Calculated properties

crystal  system  functional  remark  core-level Ti 2p3/2 binding-energy shift (relative to the substrate's own line) [eV]  initial-state part of the Ti 2p3/2 shift (relative to the substrate's own line) [eV]  final-state (screening) part of the Ti 2p3/2 shift (relative to the substrate's own line) [eV]
anatase TiO2(001) hydroxylated to 4.7 terminal OH groups/nm²  surface Ti atom (bonded to 6 O; 1.5 Å below the adsorbate-free surface's top heavy atom) beside intact adsorbed BuPO3H2, coverage 0.78 × 10¹⁴ cm⁻²  r2SCAN ΔSCF on r2SCAN+rVV10 geometries  its lab check passed, but had no case like this; the real surface's full reconstruction is left out; less sure for a transition metal in a compound  -0.44  -0.80  0.36